Computed values

Calculations on orthorhombic Zr2SiGe (0 1 0) (Pmn21) (21.0 Å film) with optB88-vdW yield a work function of 3.01 eV.
With LDA, we obtain for the (11-20) surface of C2Si (P3m1) (4.4 Å film) a work function of 5.22 eV.
Calculations on hcp potassium metal (0001) (P63/mmc) (11.7 Å film) with PBE+D3(BJ) yield a work function of 2.44 eV. In the lab, K (Im-3m) shows a work function of 2.3 eV (approximate).
Calculations on chromium gallium carbide MAX phase (10-10) (12.3 Å film) with r²SCAN (remark: doubtful) yield a work function of 4.22 eV.